First-principles data

TASK predicts that Ga-site Mg near the a-SiO2/a-InGaZnO4 interface (in the amorphous InGaZnO4, 2.7 Å away from interface 1) (remark: one site in one model; a metastable level in HSE06; the glass itself may hold the carrier; involves a charge at which the stack's own anions bond to each other; the same calculation in HSE06 missed its lab check) has a thermodynamic charge-state transition energy (+1/0) measured from the valence band top of amorphous InGaZnO4 of 0.25 eV.